Computed values

Calculations on MgBeSnPbP₄ (space group Aem2) with SG4 (remark: doubtful: the gap is so narrow that the bands may be inverted) yield a hole mass (harmonic mean over directions) of 0.216 m_e.

Calculations on Mn₂AgAl₃ (space group P4/mmm) (-4.5% strain applied along the [001] axis) with WC yield an energy relative to the unstrained cell of 4.458 meV/atom and a uniaxial stress, positive in tension of -1.808 GPa.

With MEAM (force field), we obtain for TiPd₂ (space group I4/mmm) (+1.5% strain applied along the [100] axis) a volume of 15 Å³/atom.

With r2SCAN+D3(BJ), we obtain for ScSiS₃ (space group P3̄1m) a shear modulus (Hill average) of 21.08 GPa, a Young's modulus (Hill average) of 52.58 GPa, an elastic constant C11 of 126.1 GPa, an elastic constant C12 of 29.67 GPa and an elastic constant C13 of 8.05 GPa.

Calculations on Cs₄PtO₄ (space group C2/m) with DFT-r2SCAN yield an energy of formation of -1.2 eV/atom.

Calculations on YCoNiAs₂ (space group P4/nmm) with DFT-r2SCAN yield an energy of formation of -0.8 eV/atom.

With DFT-r2SCAN, we obtain for AgCu (space group R-3m) (+0.75% uniaxial strain along [0001]) a theoretical band gap of 0.0 eV.

With DFT-HSE06, we obtain for Zn₃STe₂ (space group C222) ((001) in-plane biaxial strain of -0.75%) a theoretical smallest direct gap of 1.246 eV, an energy relative to the unstrained cell of 1.018 meV/atom and a mean in-plane stress, positive in tension of -0.778 GPa.

Calculations on NdAuAl (space group P6̄2m) (keeping the NdCuAl lattice) with DFT-PBEsol yield a mean distance to the nearest neighbour of 2.751 Å and a mean distance from the Au site to its first shell of neighbours of 2.804 Å.

With MS-B86bl, we obtain for Cu₆MgGe (space group Cmmm) (ordered Cmmm structure) (remark: doubtful: it includes the strain energy of another functional's geometry) an energy of formation of 0.0 eV/atom.

Calculations on BaLi₄Bi₂ (space group R3̄m) with SCAN+rVV10 yield a hole mass (harmonic mean over directions) of 0.231 m_e.

With rev-vdW-DF2, we obtain for BaPb₂ (space group P6/mmm) an energy of formation of -0.4 eV/atom.

With DFT-PBEsol, we obtain for CsKSe (space group P4/nmm) (keeping the CsTlSe lattice) an onset of strong absorption (10 per μm) of 3.240 eV, a reflectance at 589 nm of 15.74 %, a refractive index at 589 nm of 2.315, an extinction coefficient at 589 nm of 0.000, a refractive index at 193 nm of 1.119 and an extinction coefficient at 193 nm of 1.046.

With PBEsol+D3(BJ)-ATM, we obtain for CaOF (space group C2/m) a volume of 13 Å³/atom.

With SOGGA11, we obtain for BaLaNiSbO₆ (space group Cm) a net moment of 0.2 μB/atom.

With PET-OMat-S (machine-learned potential), we obtain for ZrMoCN (space group P3m1) a volume of 12 Å³/atom.

With DFT-PBEsol, we obtain for CsRbPdC₂ (space group P3m1) a bulk modulus of 34 GPa.

With DFT-r2SCAN, we obtain for Ca2Se3 (space group P-1) a theoretical smallest direct gap of 1.209 eV.

With DFT-HSE06, we obtain for ordered Cd₀.₆₂₅Hg₀.₃₇₅S (space group P3m1) (P3m1 atomic arrangement with 12% mixed pairs) an onset of strong absorption (10 per μm) of 2.712 eV, a reflectance at 589 nm of 20.02 %, a refractive index at 589 nm of 2.587, an extinction coefficient at 589 nm of 0.267, a refractive index at 193 nm of 2.274 and an extinction coefficient at 193 nm of 1.123.

Calculations on Zr2PdSi2 (space group Immm) with PET-MAD-S 1.6 (machine-learned potential) yield a volume of 17 Å³/atom.

With DFT-HSE06, we obtain for Ba2Ag2HfSe4S (space group Cm) a theoretical smallest direct gap of 1.233 eV.

Calculations on Mg₃Pt₂In₂ (space group R3̄m) with DFT-r2SCAN yield a theoretical band gap of 0.0 eV.

Calculations on AgMnTe₂ (space group R3m) with DFT (LDA) (remark: not the ground state; doubtful) yield a magnetocrystalline anisotropy (positive for an easy axis) of 0.013 meV/atom, a magnetocrystalline anisotropy per volume (positive for an easy axis) of 0.092 MJ/m³ and an orbital moment of the most magnetic element of 0.085 μB.

With DFT-HSE06, we obtain for FrCrS₂ (space group R3̄m) (parallel magnetic moments) a largest spin moment on one atom of 2.913 μB.

Calculations on Ti5ZnGa2 (space group I4/mmm) with optB88-vdW (remark: doubtful: it includes the strain energy of another functional's geometry) yield an energy of formation of -0.3 eV/atom.

Calculations on Ti₂RuNiBi₂ (space group I4̄2d) with DFT-PBEsol yield a mean electron mass of 0.91 m_e.

Calculations on CrFe5Al2 (space group I4/mmm) (+1.2% uniaxial strain along [001]) with MS1 yield a density of states within about 0.2 eV of the Fermi level of 0.448 states/eV per atom, a spin polarisation near the Fermi level of 76.13 % and a largest spin moment on one atom of 2.621 μB.

With PET-OMAD-S (machine-learned potential), we obtain for TaRuCo₂ (space group P4/mmm) (-1.2% strain applied along the [100] axis) a lowest optical phonon at the zone centre (negative if imaginary) of 146.3 cm⁻¹.

With DFT-r2SCAN, we obtain for BaPbSn2O6 (space group Amm2) (-0.5% biaxial strain in the (001) plane) a lattice constant a of 4.108 Å, a lattice constant b of 8.214 Å, a lattice constant c of 8.243 Å, a density of 8.095 g/cm³, a mean distance to the nearest neighbour of 2.172 Å and a shortest distance from Ba to its first shell of neighbours of 2.831 Å.

With HSE06+D3(BJ), we obtain for Zr₄Ta₄TeSe₃ (space group I4mm) an energy of formation of -0.9 eV/atom.

Calculations on CuGaSiTe4 (space group I-4) (on the lattice of CuInSiTe4) with MACE-MPA-0 (machine-learned potential) yield a shear modulus (Hill average) of 15.65 GPa, a Young's modulus (Hill average) of 37.57 GPa, an elastic constant C11 of 33.98 GPa, an elastic constant C12 of 8.94 GPa, an elastic constant C13 of 16.46 GPa and an elastic constant C33 of 39.18 GPa.

Calculations on MnCo4Al5 (space group P4/mmm) with DFT-r2SCAN (remark: doubtful) yield a density of states within about 0.2 eV of the Fermi level of 0.336 states/eV per atom, a spin polarisation near the Fermi level of -14.11 % and a largest spin moment on one atom of 2.422 μB.